When a Ga-on-Sn substitution in tetragonal rutile SnO2 (charge +1) is calculated with HSE06 hybrid DFT, the on-site IFC of Ga (softest axis) is 10.0 eV/Å², the Ga self-force constant in the principal direction of intermediate stiffness is 21.4 eV/Å² and the largest eigenvalue of the on-site force-constant matrix of Ga is 22.9 eV/Å².
When a Ga-on-Zn substitution in ZnTe (zinc telluride) (charge +1) is calculated with DFT (PBEsol), the onsite force constant Φii of the gallium atom along any direction is 7.5 eV/Å².